Q: What does r²SCAN+rVV10 give for a tetragonal Ti5Si4(001)/tetragonal TeO2(101) junction?
A: The shortest interfacial contact distance is 1.65 Å and the interface dipole potential is -0.91 eV.

Task: estimate the r²SCAN with HSE06 band edges result for the Hf2Pd/H-terminated diamond(001) interface (remark: this method failed its lab check).
Answer: Schottky barrier height for electrons 4.86 eV and Schottky barrier height for holes 0.44 eV

Q: What does r²SCAN give for the HfMo2/ZnO(000-1) interface?
A: The interfacial energy per unit area (γ_int) is -3.65 J/m2.

Q: What does r²SCAN+rVV10 with HSE06 band edges give for rhombohedral MgCN2(11-20)/orthorhombic GeS(100)?
A: The barrier height for holes going from MgCN2 to GeS is -0.72 eV and the barrier height for electrons going from GeS to MgCN2 is 2.62 eV.